At the GFN1-xTB (tight binding) level, C-site B (B_C) (site 1 of 3) in GeSi12C3 (Cm, #8) (1-in-6 replacement) shows an average DOS within approximately ±0.4 eV of the Fermi level of 0.143 states/eV per atom.
At the r²SCAN+rVV10 level, a neutral Mn vacancy (next to 4 Ir and 4 Mn) in Mn2IrAl (F-43m) (32-atom cell) shows an average DOS within approximately ±0.4 eV of the Fermi level of 0.330 states/eV per atom, a spin polarisation in the vicinity of the Fermi level of 22.71 %, a net spin magnetic moment per cell of 57.43 Bohr magnetons and a largest on-site spin moment of 3.926 Bohr magnetons.
At the PBEsol level, a neutral Ga interstitial (Ga_i) in Sr2IrCu3Ga4 intermetallic (P-4m2, #115) (periodic cell with 30 atoms) shows an average DOS within approximately ±0.4 eV of the Fermi level of 0.442 states/eV per atom.
According to PBEsol, Ca2MnPd9 intermetallic (P4/mmm, #123) has an average DOS within approximately ±0.4 eV of the Fermi level of 0.824 states/eV per atom, a spin polarisation in the vicinity of the Fermi level of -0.24 % and a largest on-site spin moment of 3.865 Bohr magnetons.